First-principles data

When the reaction O-H* + WF6 → O-WF5* + HF (first ligand exchange) on dried amorphous SiO2, with strained, exposed Si and 1.4 free OH per nm² (1.45 nm² cell) is calculated with rev-vdW-DF2//r2SCAN+rVV10 (remark: not checked against measurements; one patch of a glass that a learned potential made), the net energy change from isolated reactants to isolated products is -0.18 eV, the reaction energy ΔE from non-interacting reactants to adsorbed products, desorption not included is -0.63 eV and the volatile by-product desorption energy is 0.45 eV.
When SiBrN(CH3)2* → N(CH3)2* + SiBr* on Si-terminated Mo5Si3(110) is calculated with optB88-vdW//rev-vdW-DF2 (remark: not checked against measurements), the energy change of the surface reaction, each species adsorbed on its own is -0.33 eV.
We ran optB88-vdW//rev-vdW-DF2 on the reaction cyclo[C(CH3)(O)CHCHCHCH]* + O* → cyclo[C(CH3)(O)CHCCHCH]* + OH* on Rh(100) (remark: not checked against measurements) and found that its energy change of the surface reaction, each species adsorbed on its own is 0.48 eV.
When the HCN* → CN* + H* step on the (001) face of Al/Cu-terminated η2-CuAl, indexed with b < c < a is calculated with optB88-vdW//rev-vdW-DF2 (remark: not checked against measurements), the energy change of the surface reaction, each species adsorbed on its own is -0.19 eV.
We ran rev-vdW-DF2//r2SCAN+rVV10 on the reaction C2H4(g) → C2H4* (addition to dangling bonds; one C atom bonds to each site) at the two atoms of one dimer (bare Si and bare Si) on otherwise H-covered cubic SiC(001)-2×1 (3C polytype) (1.52 nm² slab cell) (remark: not checked against measurements) and found that its energy change on going from the separated reactants to the product is -2.56 eV.
When the reaction HfF4* + SiI3* → HfF3* + SiFI3* on Si-terminated HfSi(210) (axes b < c < a) is calculated with RPBE//rev-vdW-DF2 (remark: this method puts whole depositions too far uphill; an adsorbate has partly split), the energy change of the surface reaction, each species adsorbed on its own is 0.70 eV.
We ran optB88-vdW//rev-vdW-DF2 on the reaction Co(tmeda)* + O* → Co(CH3N(CH3)CH2CHN(CH3)CH3)* + OH* on Co(0001) (tmeda: tetramethylethylenediamine) (remark: this method puts whole depositions too far uphill) and found that its energy change of the surface reaction, each species adsorbed on its own is 0.79 eV.
We ran rev-vdW-DF2 on the surface dissociation step CH4* + * → CH3* + H* on Si/Ti-terminated Ti5Si3(0001) (remark: not checked against measurements; the program warned about an electronic state) and found that its energy change of the surface reaction, each species adsorbed on its own is -1.86 eV.
We ran RPBE//rev-vdW-DF2 on the reaction Ru(acac)2(CO)2* → Ru(CH3C(O)CC(CH3)O)(acac)(CO)2* + H* on Al-terminated RuAl(100) (acac: acetylacetonate) (remark: this method puts whole depositions too far uphill; a bond is so stretched that an adsorbate may be little more than its pieces) and found that its energy change of the surface reaction, each species adsorbed on its own is -0.55 eV.
When AlH2Cl(ads) → AlHCl(ads) + H(ads) on Al-terminated NiAl(100) is calculated with rev-vdW-DF2 (remark: this method puts whole depositions too far uphill), the energy change of the surface reaction, each species adsorbed on its own is -0.15 eV.
When BH2OC(CH3)(CHC(CH3)(O))* → BHOC(CH3)(CHC(CH3)(O))* + H* on Ir(211) is calculated with RPBE//rev-vdW-DF2 (remark: not checked against measurements; a bond is so stretched that an adsorbate may be little more than its pieces; a lower, chelated state may have been missed), the energy change of the surface reaction, each species adsorbed on its own is -0.52 eV.
When the reaction N2H4* → NH2NH* + H* on Ru(0001) precovered with 9.8 CO per nm² (1.02 nm² cell) is calculated with RPBE//rev-vdW-DF2 (remark: not checked against measurements), the energy change of the surface reaction, each species adsorbed on its own is -0.33 eV.
We ran rev-vdW-DF2//r2SCAN+rVV10 on the reaction SiH3* → SiH2* + H* (decomposition of an adsorbed fragment; the group's H moves to a surface Ge atom that is three or more bonds from its site, and its Si atom bonds to a surface Ge atom that is two bonds from its site) at the two atoms of one dimer (Ge-SiH3 and Ge-H) on otherwise clean Ge(001)-2×1, strained by −3.0% in its plane (2.41 nm² cell) (remark: not checked against measurements; a state with two lone dangling bonds may have a lower, spin-polarized form) and found that its reaction energy is 0.52 eV.
When the reaction Al(EtCp)I2* → AlI2* + (EtCp)* on Al-terminated Ni2Al3(10-11) is calculated with r2SCAN+rVV10//rev-vdW-DF2 (remark: this method puts whole depositions too far uphill; an adsorbate's ring lies on the surface, and has nearly left its metal), the energy change of the surface reaction, each species adsorbed on its own is -0.15 eV.
When the reaction Al(CH3CH(CH2)CH3)2(acac)* → Al(CH3CH(CH2)CH3)2* + acac* on Al/Cu-terminated θ-CuAl2(101) (acac: acetylacetonate) is calculated with rev-vdW-DF2 (remark: this method puts whole depositions too far uphill), the energy change of the surface reaction, each species adsorbed on its own is 0.07 eV.
When the reaction La-O + HCl → La-Cl + H-O of one molecule with one La-O bond in amorphous La2Si2O7 (at one 2.41 Å bond picked for a low transition state, with the attacked La bonded to 7 O, and the leaving O to 1 Si and 2 La at angles of 97° and 121° to the bond) is calculated with rev-vdW-DF2 on r2SCAN+rVV10 geometries (remark: the same calculation in r2SCAN+rVV10 missed its lab check on reaction energies; a learned potential made the glass; other bonds change too; the search is unsure in glasses with a metal; the molecule falls apart with no barrier; the attacked bond doesn't fully break), the ΔEr with respect to the isolated gas molecule and the empty glass host (exothermic if < 0) is -1.25 eV.
When the ligand transfer F* + SiHCl(CH3)2 → H* + SiFCl(CH3)2, which hands H to a top La atom (originally bonded to 9 F) on (0001) LaF3 surface (lateral cell area of 1.33 nm²) is calculated with rev-vdW-DF2//r2SCAN+rVV10 (remark: not checked against measurements; a ligand lies under the surface in that form), the energy of the separated products relative to the separated reactants, in the most stable surface configuration found is 0.78 eV.
We ran r2SCAN+rVV10//rev-vdW-DF2 on the bond-breaking step CH3CH2OH* → CH3CHOH* + hydrogen adatom on molybdenum (110) with a preadsorbed N(CH3)2 density of 4.5 nm⁻² (simulation cell of 1.12 nm² in the surface plane) (remark: not checked against measurements; the layer rearranges into a higher form than its reference, and a lower one may exist) and found that its energy change of the surface reaction, each species adsorbed on its own is -0.43 eV.
When the etch step (*Si)2(*SiH)SiH + H(g) → (*Si)(*SiH)SiH2 + *Si• (H• breaking the Si-Si back bond; biaxially strained by -2%) on Si(100)-(2×1):H with one H per dimer atom (periodic slab with a lateral area of 1.14 nm²) is calculated with rev-vdW-DF2//r2SCAN+rVV10 (remark: not checked against measurements), the E_rxn (product minus isolated reactants) is -1.07 eV.
When the reaction Si-N + HCl → Si-Cl + H-N of one molecule with one Si-N bond in amorphous silicon nitride with excess silicon and 13 at.% incorporated H (SiN:H, simulated as Si52N56H16) (one representative bond, d(Si–N) = 1.71 Å, forming ∠Si–N–Si = 105° and 117°, attacked Si bound to 4 N, leaving N to 3 Si) is calculated with r2SCAN+rVV10 (remark: this method missed its lab check on reaction energies; the glass is a bond-switching model; the attacked bond doesn't fully break), the ΔEr with respect to the isolated gas molecule and the empty glass host (exothermic if < 0) is 0.96 eV.
We ran PBE0-D3(BJ) on r2SCAN+rVV10 geometries on the reaction La-O + HCl → La-Cl + H-O of one molecule with one La-O bond in amorphous LaAlO3 (mean over 3 typical bonds) (remark: the same calculation in r2SCAN+rVV10 missed its lab check on reaction energies; a learned potential made the glass; the search is unsure in glasses with a metal; at some sites the attacked bond doesn't fully break; at some sites it includes a lasting rearrangement of the glass) and found that its ΔEr with respect to the isolated gas molecule and the empty glass host (exothermic if < 0) is -0.16 eV.
When the etch step *TaBr2 + *Br → TaBr3(g) (the Ta is an adatom, and takes Br from the terrace) on Ta(110) at a terrace loading of 3.3 Br/nm² (lateral cell area of 1.23 nm²) is calculated with rev-vdW-DF2//r2SCAN+rVV10 (remark: not checked against measurements; other bonds change too), the surface reaction energy before product desorption is 0.79 eV.
When Hf(NH2)Br2(a) → HfBr2(a) + NH2(a), HfN(100), Hf/N termination is calculated with RPBE//rev-vdW-DF2 (remark: this method puts whole depositions too far uphill), the energy change of the surface reaction, each species adsorbed on its own is 0.50 eV.
We ran PBE0-D3(BJ) on r2SCAN+rVV10 geometries on the reaction Te-O + H2O → Te-OH + H-O of one molecule with one Te-O bond in amorphous TeO2 network (for one representative 2.13 Å Te–O bond, attacked Te coordinated by 4 O, leaving O by 2 Te, Te–O–Te angle 132°) (remark: the same calculation in r2SCAN+rVV10 missed its lab check on reaction energies; a learned potential made the glass; other bonds change too) and found that its ΔEr with respect to the isolated gas molecule and the empty glass host (exothermic if < 0) is -0.05 eV.
When the N2H4 + I → NH2NH + HI reaction with all species adsorbed on Cu(111) is calculated with RPBE//rev-vdW-DF2 (remark: not checked against measurements), the energy change of the surface reaction, each species adsorbed on its own is 1.86 eV.
We ran r2SCAN on r2SCAN+rVV10 geometries on the reaction Zn-O + CH3OH → Zn-OCH3 + H-O of one molecule with one Zn-O bond in amorphous InGaZnO4 (at one 2.01 Å bond picked as typical, with the attacked Zn bonded to 4 O, and the leaving O to 2 Zn and 2 In at angles of 107°, 118° and 127° to the bond) (remark: the same calculation in r2SCAN+rVV10 missed its lab check on reaction energies; a learned potential made the glass; other bonds change too; the search is unsure in glasses with a metal; the molecule falls apart with no barrier; includes a lasting rearrangement of the glass) and found that its ΔEr with respect to the isolated gas molecule and the empty glass host (exothermic if < 0) is 2.32 eV.
When the reaction AlMe2* → AlMe* + Me* (further dissociation; following AlMe3 → AlMe2* + Me*; the grafted Al is bonded to two O of the surface) on clean anatase TiO2(101) surface (1.16 nm² slab cell) is calculated with r2SCAN+rVV10 (remark: not checked against measurements), the reaction energy is 0.57 eV and the ΔEr to the product at the lowest-energy site found is 0.20 eV.
When the reaction Pt(MeCp)* + O* → Pt(cyclo[C(CH2)CHCHCHCH])* + OH* on Pt(111) is calculated with optB88-vdW//rev-vdW-DF2 (remark: this method puts whole depositions too far uphill; an adsorbate's ring lies on the surface, and has nearly left its metal), the energy change of the surface reaction, each species adsorbed on its own is 0.05 eV.
We ran HSE06-D3(BJ)//r2SCAN+rVV10 with a ωB97M-V cluster correction on the reaction GeH3(g) + H* → GeH4(g) (abstraction by a radical) at a surface Ge atom next to Ge on (001)-oriented silicon with a chemisorbed hydrogen adlayer (2×1 reconstruction) (periodic cell with a 2.36 nm² cross section) (remark: not checked against measurements) and found that its net energy change from isolated reactants to isolated products is -0.54 eV, its reaction energy ΔE from non-interacting reactants to adsorbed products, desorption not included is -0.82 eV and its volatile by-product desorption energy is 0.28 eV.
We ran rev-vdW-DF2 on the reaction Rh(C2H4)2* → Rh(C2H4)* + C2H4* on Al/Rh-terminated RhAl(110) precovered with 5.9 AlCl per nm² (1.01 nm² cell) (remark: this method puts whole depositions too far uphill; an adsorbed state may be short-lived) and found that its energy change of the surface reaction, each species adsorbed on its own is -0.77 eV.
We ran RPBE//r2SCAN+rVV10 on the reaction SiH2Cl2(g) → SiHCl2* + H* (dissociative adsorption; SiHCl2 goes to the B atom and H to the Ge atom) at the two atoms of one dimer (bare Ge and bare B) on bare germanium (001) wafer surface, 2×1 reconstructed (2.56 nm² slab cell) (remark: not checked against measurements; one fragment hasn't reached its own site; other bonds change too) and found that its energy change on going from the separated reactants to the product is -0.71 eV.
We ran RPBE//r2SCAN+rVV10 on the reaction O-H* + InMe3 → O-InMe2* + CH4 (first ligand exchange) on hydroxylated monoclinic HfO2(-111), with 2.3 terminal OH, 2.3 bridging OH and 2.3 H2O per nm² (1.31 nm² cell) (remark: not checked against measurements) and found that its E(separated products) − E(separated reactants) is -1.35 eV, its product-complex energy relative to the separated reactants (products adsorbed, not yet desorbed) is -1.22 eV and its energy of desorption of the gaseous product is -0.12 eV.